DFT results

| Compound | Space group | System | Theory | Remark | Result |
|---|---|---|---|---|---|
| hexagonal delafossite copper scandium oxide | - | - | r2SCAN | - | bulk elastic modulus 150 GPa |
| Mo5Ge3 | I4/mcm | - | r2SCAN | - | net spin moment 0.0 μB per atom |
| Ag₂In₂Te₃Se | C2, No. 5 | - | HSE06 | - | highest zone-centre vibrational wavenumber from HSE06, excluding the LO shift 195 cm⁻¹; HSE06 integrated intensity of the strongest infrared band 217 km/mol per formula unit; ΣI_IR/V (all modes, HSE06) 3.78 km/mol per Å³; fraction of the total IR intensity in the strongest line (HSE06) 22 %; HSE06 frequency of the most intense IR mode 195 cm⁻¹ |
| In2Te | P-3m1 | (10-10) surface | r2SCAN+rVV10 | - | vacuum work function 3.9 eV |
| Ba₂AsCl | R3̄m, No. 166 | (101̄7) slab | r2SCAN | - | surface formation energy 0.4 J/m^2 |
| RbY(TeO3)2 | Pnma | - | r2SCAN | - | κ_L along a at 300 K (BTE, r2SCAN) 0.88 W/mK; κ_ph(300 K) parallel to b from the Peierls–Boltzmann equation at the r²SCAN level 1.88 W/mK; c-axis lattice thermal conductivity at 300 K from the Boltzmann transport equation with r2SCAN 0.75 W/mK; Λ_50 at 300 K (phonon BTE, r2SCAN) 12.5 nm; isotope-pure κ_ph at T = 300 K, averaged over directions (BTE, r2SCAN) 1.18 W/mK; four-phonon (4ph) share of scattering among the phonons responsible for heat transport at 300 K from the Peierls–Boltzmann equation in r2SCAN 20.5 % |
| ZrTaSb | I4/mmm | - | r2SCAN, for the best-conducting or the mean polarisation | above a zero of ε1 at 0.74 eV that is too damped to count | first plasmon energy E_p (best-conducting or mean polarisation) 18.54 eV |
| Sc3InN2 | P63/mmc | - | r2SCAN | - | r2SCAN λ⟨ω²⟩ with spin-orbit correction where applied 357 meV²; logarithmic average phonon frequency ω_log in r2SCAN, including any spin-orbit correction 24.0 meV |